When Mg3Nb2O8 [C2/m, monoclinic] is calculated with SCAN0, the computed minimum direct band gap is 7.290 eV.
When MnPt3Pd [Imm2, orthorhombic] is calculated with DFT (PBEsol) (remark: not the ground state), the ρ is 17.00 g/cm^3, the average nearest-neighbor distance is 2.702 Å, the a is 2.767 Å, the b-axis lattice constant is 3.804 Å, the unit cell dimension c is 13.86 Å and the mean distance between the platinum site and the 12 closest atoms is 2.745 Å.